Crystal & Case & Method & Remark & Result \\
\hline
α-AlF₃(011̄2), six-coordinated site & ligand transfer F* + Al(CH3)3 → CH3* + AlF(CH3)2, which hands CH3 to a top Al atom (originally bonded to 6 F), 1.92 nm² cell & r2SCAN+rVV10 & the saddle may be that of another motion & carbon-aluminum distance in the transition-state geometry, for the bond that forms 3.33 Å; aluminum-fluorine distance in the transition-state geometry, for the bond that forms 1.99 Å; r(Al-C) at the TS, bond broken 2.00 Å; r(F-Al) at the TS, bond broken 2.10 Å; lower bound on the imaginary frequency of the first-order saddle point 124 cm-1 \\
F-covered amorphous Al₂O₃ (7.2 F atoms/nm²) & ligand transfer F* + Si(CH3)4 → CH3* + SiF(CH3)3, which hands CH3 to a top Al atom (originally bonded to 2 O and 2 F), 1.11 nm² cell & r2SCAN+rVV10 & one patch of a glass that a learned potential made; the surface is metastable, as it has a lower form & carbon-aluminum distance in the transition-state geometry, for the bond that forms 1.99 Å; silicon-fluorine distance in the transition-state geometry, for the bond that forms 2.07 Å; r(Si-C) at the TS, bond broken 2.55 Å; lower bound on the imaginary frequency of the first-order saddle point 136 cm-1 \\